Crystal	Theory	Remark	Highest phonon wavenumber at q = 0 (without LO–TO splitting) [1/cm]
alpha-lanthanum metaborate	DFT-r2SCAN	without LO-TO splitting	1417